Simulation summary

WC run on PtAuGa (P6₃/mmc) finished: N(E) within ~0.2 eV of EF = 0.345 states/eV per atom